Computed values

1. Al3AsInP3(010) slab in Cm, no. 8, 4.0 Å thick: LDA (remark: doubtful: it includes the strain energy of another functional's geometry) E_surf 0.79 J/m2